Computed values

antipolar Pbca phase of Hf<sub>0.5</sub>Zr<sub>0.5</sub>O<sub>2</sub> with Mn substituted on 9.38% of the cation sites and 4.69% of the O sites vacant for charge compensation, stress-free, one quasi-random Zr15Hf14Mn3O61 cell by DFT-PBEsol (remark: not checked against measurements) => relative energy (polar Pca2_1 phase = 0) -13.8 meV per formula unit
HfO<sub>2</sub> in the centrosymmetric orthorhombic Pbcn structure with yttrium and titanium substituting for 6.25% and 3.12% of the cations, respectively, and charge-balancing vacancies at 1.56% of the oxygen positions, stress-free, one quasi-random Hf29Y2TiO63 cell by HSE06 on r2SCAN+rVV10 geometries (remark: not checked against measurements) => relative energy (polar Pca2_1 phase = 0) 17.9 meV per formula unit
vacancy-compensated Be-doped Hf<sub>0.5</sub>Zr<sub>0.5</sub>O<sub>2</sub> (monoclinic, P21/c) with 9.38% Be on cation sites and 4.69% vacancies on O sites, stress-free, one quasi-random Zr15Hf14Be3O61 cell by HSE06 on r2SCAN+rVV10 geometries (remark: not checked against measurements) => relative energy (polar Pca2_1 phase = 0) -78.2 meV per formula unit
antipolar orthorhombic (Pbca) ZrO2 with Ce on 6.25% of the cation sites, stress-free, one quasi-random Zr30Ce2O64 cell by DFT-r2SCAN (remark: not checked against measurements) => relative energy (polar Pca2_1 phase = 0) -5.8 meV per formula unit